HSE06@PBE gives the (010) face of indium gallium aluminum phosphide (InGaAlP<sub>3</sub>) (Imm2) (film 4.0 angstroms in thickness) a computed smallest direct gap of 2.521 eV.
HSE06@PBE predicts that an isolated sheet of NbOI<sub>2</sub> (C2) (3-layer slab) has a computed smallest direct gap of 1.821 eV.
PBE0 gives the (010) surface of BaH2 (Pnma) (6.2 Å film) a computed smallest direct gap of 3.960 eV.
HSE06@PBE predicts that the (100) face of indium aluminum phosphide (In<sub>2</sub>AlP<sub>3</sub>) (I-4m2) (film 6.1 angstroms in thickness) has a computed smallest direct gap of 1.500 eV.